First-principles data

According to GFN1-xTB (tight binding), InAl5As6 [Pmm2] (remark: without LO-TO splitting) has a highest phonon wavenumber at q = 0 (without LO–TO splitting) of 372 cm⁻¹.